Simulation summary

PBEsol run on Ru5Ni [R32], Co substituting for Ni, 1 in 4 finished: substitution energy E_sub = -0.07 eV
HSE06 run on HfSnGe₂O₇ [C2, no. 5], Ga dopant on a Ge site, 25% Ga-doped finished: cell parameter a = 7.144 Å, cell length b = 8.636 Å, lattice parameter c = 4.917 Å, mean dopant–neighbour distance over the 4 closest atoms = 1.868 Å, ΔV/V (per-atom volumes) = -1.359 %
PBEsol run on Li4Cl3Br [Pm-3m] finished: absorption edge at α = 10 μm⁻¹ = 6.423 eV, optical reflectivity at a wavelength of 589 nm = 9.743 %, index of refraction at 589 nm = 1.907, extinction coefficient at 589 nm = 0.000, index of refraction at 193 nm = 2.754, extinction coefficient at 193 nm = 0.141
SG4 run on SnPtCa [P6̄2m, no. 189], (101̄0) face, 19.1 Å thick film finished: work function Φ = 2.95 eV